First-principles data

scalar-relativistic Hartree-Fock run on isolated Zn⁰–Ir⁰ atom pair, lowest state found, E(AB) − E(A) − E(B) (remark: not checked against measurements; lacks spin-orbit coupling, which matters here) finished: energy relative to the separated atoms at R = 1 Å = 171.0 eV, energy relative to the separated atoms at R = 1.1 Å = 108.3 eV, energy relative to the separated atoms at R = 1.2 Å = 69.77 eV, energy relative to the separated atoms at R = 1.3 Å = 45.85 eV, energy relative to the separated atoms at R = 1.4 Å = 30.43 eV, energy relative to the separated atoms at R = 1.5 Å = 20.18 eV
HSE06 on r2SCAN+rVV10 geometries run on Pca2₁ Hf0.5Zr0.5O2 with 3.12% Be on cation sites, compensated by vacancies on 1.56% of O sites, at zero stress, one Zr16Hf15BeO63 SQS realization, spatially uniform switching, roles of polar and spacer layers exchanged (remark: not checked against measurements; may be too low, as this method's own top may lie elsewhere; another path to the same state is lower) finished: transition-state energy for polarization switching, relative to the initial polar state = 52.8 meV per formula unit